[r2SCAN] rhombohedral ZnAlF6 [R-3, no. 148]: average atomic basin volume of zinc from Bader analysis = 7.5 Å3, average atomic basin volume of aluminum from Bader analysis = 3.0 Å3, average atomic basin volume of fluorine from Bader analysis = 12.9 Å3
[r2SCAN] tetragonal SrIr4Ga2Ge4 [I-42m, no. 121]: average atomic basin volume of strontium from Bader analysis = 17.2 Å3, average atomic basin volume of iridium from Bader analysis = 21.3 Å3, average atomic basin volume of gallium from Bader analysis = 15.4 Å3, average atomic basin volume of germanium from Bader analysis = 16.6 Å3